{"formula": "MnZn₆Al", "sg": "P4/mmm", "xc": "r2SCAN meta-GGA", "resistivity × MFP, worst axis [×10⁻¹⁶ Ω m²]": 19.2}
{"formula": "Sc₄ZrNi", "sg": "P4/mmm", "xc": "r2SCAN meta-GGA", "resistivity × MFP, worst axis [×10⁻¹⁶ Ω m²]": 15.7}
{"formula": "BaPt₂ZnSn", "sg": "I-4m2", "xc": "r2SCAN meta-GGA", "resistivity × MFP, worst axis [×10⁻¹⁶ Ω m²]": 23.0}
{"formula": "Mg8Pt2In", "sg": "C2/m", "xc": "r2SCAN meta-GGA", "resistivity × MFP, worst axis [×10⁻¹⁶ Ω m²]": 20.2}
{"formula": "Sr2Ir2Zn3Ga", "sg": "Cm", "xc": "r2SCAN meta-GGA", "resistivity × MFP, worst axis [×10⁻¹⁶ Ω m²]": 34.5}
{"formula": "MgIn₄Bi₃", "sg": "P-1", "xc": "r2SCAN+rVV10", "resistivity × MFP, worst axis [×10⁻¹⁶ Ω m²]": 38.0}
{"formula": "Ni₃Pt₄B₂", "sg": "C2/m", "xc": "r2SCAN meta-GGA", "resistivity × MFP, worst axis [×10⁻¹⁶ Ω m²]": 13.6}
{"formula": "Hf2MnZn", "sg": "P4/mmm", "xc": "r2SCAN meta-GGA", "resistivity × MFP, worst axis [×10⁻¹⁶ Ω m²]": 16.3, "current spin polarization [%]": -5}
{"formula": "AmPN₃", "sg": "C222₁", "xc": "r2SCAN meta-GGA", "resistivity × MFP, worst axis [×10⁻¹⁶ Ω m²]": 921, "current spin polarization [%]": 100}
{"formula": "Sc5Ni3", "sg": "P63/mcm", "xc": "r2SCAN meta-GGA", "resistivity × MFP, worst axis [×10⁻¹⁶ Ω m²]": 22.3}
{"formula": "PdAuZn₄", "sg": "C2/m", "xc": "r2SCAN meta-GGA", "resistivity × MFP, worst axis [×10⁻¹⁶ Ω m²]": 9.87}
{"formula": "Ca₂LaZn₂", "sg": "P4/mbm", "xc": "r2SCAN meta-GGA", "resistivity × MFP, worst axis [×10⁻¹⁶ Ω m²]": 22.1}